First-principles data

| Compound | Space group | Case | Functional | Remark | Result |
|---|---|---|---|---|---|
| α-quartz SiO2 | P3221 | C on O's site next to C on Si's site, in its lowest form at each charge | HSE06 | not checked against measurements | change in formation energy at a hydrostatic volume change of -1.5% (charge +2, Fermi level at the valence band top) -102 meV; change in formation energy at a hydrostatic volume change of +1.5% (charge +2, Fermi level at the valence band top) 119 meV; change in formation energy at -2% biaxial strain in the (001) plane (charge +2, Fermi level at the valence band top) -426 meV; change in formation energy at +2% biaxial strain in the (001) plane (charge +2, Fermi level at the valence band top) 517 meV; change in formation energy at -1% strain under uniaxial stress along [100] in the most favourable orientation (charge +2, Fermi level at the valence band top) -177 meV; change in formation energy at +1% strain under uniaxial stress along [100] in the most favourable orientation (charge +2, Fermi level at the valence band top) 78 meV |
| monoclinic HfO2 | P21/c | Li–Ti complex (Li_i–Ti_Hf), M_tot = 1 μ_B at q = 0, M_tot = 2 μ_B at q = -1 | HISS | such values missed their lab check | relaxation energy (charge 0, from the geometry of charge -1) 1.05 eV; Huang Rhys factor (charge 0, from the geometry of charge -1) 18; effective phonon energy (charge 0, along the 0/-1 configuration coordinate) 52 meV; relaxation energy (charge -1, from the geometry of charge 0) 1.03 eV; Huang Rhys factor (charge -1, from the geometry of charge 0) 19; effective phonon energy (charge -1, along the 0/-1 configuration coordinate) 49 meV |
| Si–N bond-breaking reaction between HF and Si(NHSiH3)(OH)2-NHSiH3 (silicon nitride in the cluster approximation) under aqueous conditions | - | 3 added explicit waters, c(etchant) = 1 mol/L, associative path instead of the lowest path located | ωB97M-V/SMD//B3LYP-D4 | this method missed its lab check; rough, as a constrained structure stands in for a saddle; ωB97M-V's Si-N barriers are far below those from measured etch rates | Gibbs energy barrier at 25 °C (largest rise from the reactants or any minimum reached first) 52.9 kJ/mol |
| Ta2AlC | P63/mmc | Mo migration by the vacancy mechanism, on Al's site, paired with a vacancy of Al | r2SCAN | - | magnetic moment of Mo (at the transition state) 0 μB; relaxation volume (at the transition state) 1.8 Å³; shortest Mo-Al distance (at the transition state) 2.58 Å; shortest Mo-Ta distance (at the transition state) 2.61 Å |
| wurtzite GaN | P63mc | Ca on Ga's site next to F on N's site, charge 0, spin 1/2, about C1 symmetry, nucleus: Ca with 1 F at 2.18 Å and 3 N at 2.21 to 2.24 Å, part of the defect, 3.12 Å from the atom with the most spin | HSE06 | this charge is never the stable one; the isotropic part lacks core polarization | principal ⁴³Ca hyperfine value (smallest in size) -21.9 MHz; principal ⁴³Ca hyperfine value (middle in size) -22.0 MHz; principal ⁴³Ca hyperfine value (largest in size) -31.5 MHz |
| first transition state in the aqueous cleavage of the Si-O bond of Si(OH)3-OH by water (helped by H2PO4⁻) | - | 3 further explicit waters, etchant at 1 mol/L, associative path; at this point: Si-O forms and H transfer | B3LYP-D4/C-PCM | - | Si-O distance (bond to the leaving group) 1.675 Å; magnitude of the imaginary frequency 533 cm-1; Si-O distance (forming bond) 1.866 Å; angle between the forming bond and the bond to the leaving group 91 degrees |
| the reaction BH2* → BH* + H* on Pt(111) | - | - | RPBE//rev-vdW-DF2 | not checked against measurements | reaction energy (each species adsorbed separately) -0.81 eV |
| Y2Si2O7 glass | - | reaction Y-O + NH3 → Y-NH2 + H-O of one molecule with one Y-O bond, one representative site: d(Y–O) = 2.3 Å, attacked Y neighbors 7 O, leaving O neighbors 1 Si + 3 Y, ∠Y–O–X = 98°, 105°, 129° from this bond | r²SCAN+rVV10 | not checked against measurements; a learned potential made the glass; the search is unsure in glasses with a metal | energy of the molecule beside the bond before it reacts (relative to the free gas and the empty glass) -0.15 eV |